DFT results

SnPbSSe (Pmm2, #25) was studied in GGA-PBEsol (remark: doubtful: it includes the strain energy of another functional's geometry), where its formation energy equals -0.5 eV per atom.